Calculated properties

AuSiP<sub>2</sub> in #115 | PBEsol | lowest optical phonon at the zone centre (negative if imaginary): 98.82 cm⁻¹ | resistivity from phonons at 300 K (in the basal plane): 46.26 μΩ cm | resistivity from phonons at 300 K (along c): 87.53 μΩ cm | electron-phonon coupling constant λ: 0.611 | electrons' mean free path at 300 K: 4.398 nm
ordered Sc<sub>0.25</sub>Ga<sub>0.25</sub>Al<sub>0.5</sub>N in #25, +1.5% biaxial strain in the (001) plane | DSH | computed smallest direct gap: 4.433 eV